Calculated properties

formula  case  method  remark  result
3C-SiC (F-43m) with Ga on 3.12% of the C sites (1.5×10²¹ cm⁻³)  periodic array of neutral dopants, at the undoped r2SCAN lattice, no spin-orbit coupling  TASK on r2SCAN geometries  not checked against measurements; the valence band edge is ill-defined  calculated mean energy of the lowest majority-spin impurity band in the gap (above the valence band edge) 0.63 eV; calculated bottom of the lowest majority-spin impurity band in the gap (above the valence band edge) 0.43 eV; calculated top of the lowest majority-spin impurity band in the gap (above the valence band edge) 1.12 eV; filling of the lowest majority-spin impurity band in the gap 100 %; share on Ga of the lowest majority-spin impurity band in the gap 31 %; share on Ga's neighbors of the lowest majority-spin impurity band in the gap 25 %
gaseous ZrCl4(py)⁺  doublet, cation of: tetrachloro(pyridine)zirconium  ωB97X-D3(BJ)  -  highest Hirshfeld spin population on one Cl atom 0.51; Hirshfeld spin population on the pyridine ligand 0.00
gaseous SbCl2(NHMe)⁺  doublet, cation of: dichloro(methylamido)antimony  ωB97X-D3(BJ)  the ion is at best metastable  zero-point energy 1.495 eV
electron-impact fragmentation of CCl2Br gas into the cation CCl2⁺ and the atomic anion Br⁻  -  B2GP-PLYP-D3(BJ)//ωB97X-D3(BJ)  not checked against measurements  thermochemical threshold energy at 0 K 8.05 eV
amorphous indium gallium oxide (3:1 In:Ga) with one O replaced by Cl  4-fold O site, pre-defect distances 1.84/1.98 Å to Ga and 2.24/2.43 Å to In  HSE  a learned potential made the glass; not checked against measurements; one site in one model; includes a lasting rearrangement of the glass  transition level below conduction band (+1/-1) -0.50 eV
gas-phase ion-pair formation e⁻ + CH2NHMe → CH3NHCH⁺ + H⁻ + e⁻  parent molecule: methylaminomethyl radical  ωB97M-V//ωB97X-D3(BJ)  not checked against measurements  thermochemical threshold energy at 0 K 10.07 eV
reaction Ru(tmm)(CO)3* → Ru(tmm)(CO)2* + CO* on Ru(0001) precovered with 3.1 tmm per nm²  1.59 nm² cell, tmm: trimethylenemethane  r2SCAN+rVV10//rev-vdW-DF2  the same calculation in rev-vdW-DF2 missed its lab check on clean surfaces' barriers; getting through the layer probably has a higher barrier  activation barrier from the adsorbed reactant 0.53 eV; energy of the transition state relative to the gas-phase reactant -0.04 eV
H-terminated Si(110) (one H per top-layer Si atom)  reaction Si-H* + PH3 → Si-PH2* + H2, slab cell with a surface area of 1.25 nm²  rev-vdW-DF2//r2SCAN+rVV10  r2SCAN+rVV10 missed its lab check on barriers  activation barrier (from the adsorbed state) 2.11 eV; transition-state energy (relative to the separated reactants) 1.95 eV
the reaction AlH2I* → AlH2* + I* on Al-terminated Al3Ta(110)  -  optB88-vdW//rev-vdW-DF2  this method puts whole depositions too far uphill  reaction energy (each species adsorbed separately) 0.43 eV
ZrF⁺ + NH2⁻ channel in the electron-impact ion-pair dissociation of gas-phase ZrF(NH2)  -  CCSD(T)//ωB97X-D3(BJ)  not checked against measurements; a ground state's spin is unsure  thermochemical threshold energy at 0 K 10.32 eV
first transition state in the aqueous cleavage of the Si-C bond of SiF3-CH3 (a cluster model of a low-k organosilicate) by HF  4 further explicit waters, etchant at 1 mol/L, associative path; at this point: Si-F forms and H transfer  ωB97M-V/SMD//B3LYP-D4  -  Si-C Wiberg bond order (bond to the leaving group) 0.85; intrinsic atomic orbital charge on the central Si 1.99 e; intrinsic atomic orbital charge on the leaving C -0.95 e; Si-F Wiberg bond order (forming bond) 0.10
amorphous SiO2 with one OH group per six Si atoms (Si36O75H6 model)  reaction Si-O + H2 → Si-H + H-O of one molecule with one Si-O bond, one scissile bond of 1.63 Å selected for a low-lying transition state, with 4 O around the target Si and 2 Si around the leaving O, whose other bond is at 138° to it  r2SCAN+rVV10  barely checked against measurements; the glass is a bond-switching model; probably about 0.2 eV too low, to judge by coupled cluster on molecules  transition-state energy (relative to the free gas and the empty glass) 2.05 eV; activation barrier (from the molecule's lowest state beside the bond) 2.16 eV
w-Al0.75Sc0.25N:Ga with Ga at 16.7% of cation sites  (0001) film, in-plane biaxial strain -3%, a single quasi-random Al28Sc12Ga8N48 configuration  r2SCAN+rVV10  -  effective coordination number of N 3.8; mean bond length of N 1.915 Å
magnesia  As substitutional on O, neutral charge state with 1 unpaired electron  HSE06 (partly with r2SCAN force constants) + T-matrix and Boltzmann transport  the same calculation in r2SCAN missed its lab check; leaves out scattering by the defect's spin or reorientation  threshold defect concentration (lowering the lattice thermal conductivity at 300 K by 10%) 1.1e+19 cm⁻³; threshold defect concentration (lowering the lattice thermal conductivity at 300 K by 50%) 1.8e+20 cm⁻³
bare (-111) surface of monoclinic HfO2  B atom (bonded to 3 Cl, and to O of the surface) of intact adsorbed BCl3, surface coverage 0.76 nm⁻²  HSE06 ΔSCF on r2SCAN+rVV10 geometries  its lab check passed, but had no case like this  core-level B 1s binding energy (from the vacuum level of the adsorbate-free surface, calibrated to one measured line) 197.87 eV
amorphous InGaZnO4 of low density (5.24 g/cm³)  O atom (bonded to 3 In and 1 Zn at 1.94 to 2.44 Å), defect-free, quenched sample 4  LAK on r2SCAN geometries  such values missed their lab check; a learned potential made the glass; the sign means little, as η is near 1  quadrupole coupling C_Q of ¹⁷O 1.95 MHz
iPrOH adsorbed on amorphous Si3N4 with 4.3 NH2 and 4.3 NH per nm²  molecular adsorption, coverage 0.86 nm⁻²  HSE06-D3//r2SCAN+rVV10  not checked against measurements; one small patch, and a learned potential made the glass; the surface is metastable, as it has a lower form  adsorption energy (negative if bound) -0.87 eV
gaseous ClCO⁻  singlet, in loosely held pieces, anion of: chloroformyl radical  ωB97X-D3(BJ)  -  Hirshfeld charge on the C atom 0.01 e; Hirshfeld charge on the O atom -0.16 e; Hirshfeld charge on the Cl atom -0.86 e
aqueous cleavage of the Si-O bond of SiH2(SiH3)-OH (a cluster model of silicon) by F⁻  associative pathway, 3 additional explicit waters, etchant concentration 1 mol/L  ωB97M-V/SMD//B3LYP-D4  this method missed its lab check; no saddle was found, so a constrained structure stands in for it  electronic energy of the first transition state relative to the separated reactants (Si-F forms) -17.3 kJ/mol; electronic energy of the second transition state relative to the separated reactants (Si-O breaks and H transfer) 31.7 kJ/mol
amorphous InGaZnO_x (In/Ga/Zn molar ratio 1/2/1)  In atom (neighbours O at 2.03, 2.06, 2.08 and 2.12 Å; nearest metal Zn at 3.11 Å; 2.55 Å from the defect) at an O vacancy (charge +1; the missing O was bonded to 1 In, 1 Ga and 1 Zn; nearest metals Ga at 1.9 Å, Zn at 2.3 Å, In at 2.5 Å, Ga at 3.2 Å and Zn at 3.2 Å)  LAK on r2SCAN geometries  a learned potential made the glass; this form is never the stable one in HSE06  net s spin on the atom (in its PAW sphere) 0.007 electrons; net p spin on the atom (in its PAW sphere) 0.001 electrons; net d spin on the atom (in its PAW sphere) 0.002 electrons
a-MoO3 with 4.1 OH/nm² (Mo native oxide model)  HfCl4 adsorbed, slab cell with a surface area of 1.46 nm²  transition-state theory on optB88-vdW//r2SCAN+rVV10  not checked against measurements; one patch of a glass that a learned potential made  Arrhenius activation energy of molecular desorption (250 °C) 0.97 eV; log10 of the rate constant of molecular desorption in s⁻¹ (150 °C) 5.6; log10 of the rate constant of molecular desorption in s⁻¹ (250 °C) 7.9; log10 of the rate constant of molecular desorption in s⁻¹ (350 °C) 9.4; log10 of the rate constant of molecular desorption in s⁻¹ (450 °C) 10.4
GaN(10-10) surface with every topmost Ga capped by one NH2 and every topmost N by one H  -  r2SCAN ΔSCF on r2SCAN+rVV10 geometries  its lab check passed, but had no case like this  core-level N 1s binding energy (interior line, about 6 Å deep, from the vacuum level, calibrated to one measured line) 401.07 eV
SiO2(101) (α-cristobalite, single SiOH: 4.9 nm⁻²)  C atom (in C4H10Ga; bonded to 2 H, C and Ga; one of 2 alike) of the adsorbed product of the step O-H* + GaEt3 → O-GaEt2* + C2H6, surface coverage 0.61 nm⁻²  PBEsol ΔSCF on r2SCAN+rVV10 geometries  not checked against measurements; the product may have lower forms  core-level C 1s binding-energy shift (relative to C bonded to 2 H, C and Ga in gaseous GaEt3) -0.39 eV
amorphous InGaZnO_x (In/Ga/Zn molar ratio 1/3/2)  O atom (neighbours Ga at 1.85 Å (which has 4 O), Zn at 1.92 Å (4 O), Zn at 1.93 Å (4 O)), undefected host, quenched structure no. 2, broadening width 1 eV, energies corrected to reproduce the experimental peak in ZnO  r2SCAN with a full core hole  not checked against measurements; a learned potential made the glass  peak cross-section of the O K-edge absorption (1st of 2 peaks) 1.12 Mb; peak cross-section of the O K-edge absorption (2nd of 2 peaks) 0.60 Mb